First-principles data

LiBSe$_{2}$ (No. 156) by LDA → lowest zone-center optical phonon frequency (negative if imaginary) 61.99 cm⁻¹
ordered Hg$_{0.5}$Zn$_{0.5}$O (No. 160) by PBEsol → lowest zone-center optical phonon frequency (negative if imaginary) 24.82 cm⁻¹
Sn$_{4}$C$_{3}$Ge (No. 215) by r²SCAN → lowest zone-center optical phonon frequency (negative if imaginary) 97.44 cm⁻¹
ordered Hf$_{0.75}$Zr$_{0.25}$C (No. 123), at the lattice parameters of Hf$_{3}$TiC$_{4}$ by PET-MAD-S 1.6 (machine-learned potential) → lowest zone-center optical phonon frequency (negative if imaginary) 106.8 cm⁻¹